Computed values

* clean monoclinic ZrO2(-111) slab, N atom (bonded to 2 C and Si, and to Zr of the surface) of intact adsorbed SiMe3(NMe2), adsorbate coverage of 0.75 per nm²: HSE06 ΔSCF on r2SCAN+rVV10 geometries (remark: not checked against measurements) ΔBE(N 1s) vs. N bonded to 2 C and 1 Si in Me3SiNMe2(g) 0.52 eV
* Al2O3-covered Al0.25Ga0.75N(0001), N atom (bonded to 1 Al at 1.91 Å and 3 Ga at 1.95 to 2.11 Å; 3.1 Å from the defect's centre; 6.2 Å into the Al0.25Ga0.75N from the interface at the N face (000-1) of Al0.25Ga0.75N) at an N vacancy (charge -1; 6.1 Å into the Al0.25Ga0.75N from the interface at the N face (000-1) of Al0.25Ga0.75N) in a stack: PBEsol ΔSCF on HSE06 geometries (remark: atoms' shifts narrowly missed their lab check; one small model of the interface; the glass has partly ordered) N 1s core-level shift relative to the mean binding energy inside defect-free Al0.25Ga0.75N -0.42 eV, initial-state term of the N 1s XPS chemical shift, measured from the mean peak position within the Al0.25Ga0.75N layer of the defect-free model -0.23 eV, ΔEB(N 1s), final-state component, referred to the average line inside the Al0.25Ga0.75N in the defect-free structure -0.19 eV
* Ru(0001) with one fcc-bound H atom per top-layer Ru atom, N atom (in C8H25MoN4; bonded to H, 2 C and Mo) of reacted Mo(NMe2)4 (turned into C8H25MoN4 (with H from the slab, on Ru)), adsorbate coverage of 0.99 per nm²: PBEsol ΔSCF on r2SCAN+rVV10 geometries (remark: not checked against measurements; other products may be lower) core-level N 1s binding-energy shift (relative to N bonded to 2 C and Mo in gaseous Mo(NMe2)4, after adding the adsorbate-free surface's work function) 1.40 eV
* pristine RuAl(110), N atom (in H4NSi3; bonded to 3 Si) of reacted trisilylamine (split into H4NSi3 (on Al and Ru) and 5 × H (on Ru)), adsorbate coverage of 1.00 per nm²: PBEsol ΔSCF on r2SCAN+rVV10 geometries (remark: not checked against measurements; other products may be lower) XPS chemical shift of N 1s vs. N bonded to 3 Si in SiH3(NSi2H6)(g) (adsorbate-free surface work function added) -2.70 eV
* alpha-GaN, nitrogen antisite on the gallium site (N_{Ga}), charge +2, atom: N with 3 Ga at 1.86 to 1.88 Å, 2.7 Å from the defect: PBEsol ΔSCF on r2SCAN geometries (remark: such values missed their lab check) N 1s core-level shift (CLS) referenced to the ideal bulk crystal -0.74 eV
* pristine TiN(100), N atom (bonded to 2 N, and to Ti of the surface) of intact adsorbed benzotriazole, adsorbate coverage of 0.86 per nm²: PBEsol ΔSCF on r2SCAN+rVV10 geometries (remark: not checked against measurements) core-level N 1s binding-energy shift (relative to N bonded to 2 N in gaseous benzotriazole, after adding the adsorbate-free surface's work function) -3.43 eV
* Ge(100)-(2×1):H with H–Ge–Ge–H dimers, N atom (in C6H18HfN3; bonded to 2 C and Hf; one of 3 alike) of the adsorbed product of the step Ge-H* + Hf(NMe2)4 → Ge-Hf(NMe2)3* + HNMe2, adsorbate coverage of 0.78 per nm²: PBEsol ΔSCF on r2SCAN+rVV10 geometries (remark: not checked against measurements; the product may have lower forms) ΔEB(N 1s) vs. N bonded to 2 C and 1 Hf in Hf(NMe2)4(g) -0.04 eV
* 2H-MoS2, pair made of oxygen replacing sulfur and nitrogen replacing sulfur (O_{S}–N_{S}), 2H polytype, at the measured lattice, charge -1, atom: N with 3 Mo at 2.02 Å and 1 O at 2.39 Å, part of the defect: PBEsol ΔSCF on r2SCAN geometries (remark: such values missed their lab check) N 1s core-level binding energy shift relative to substitutional N on the S site in charge state -1 -0.07 eV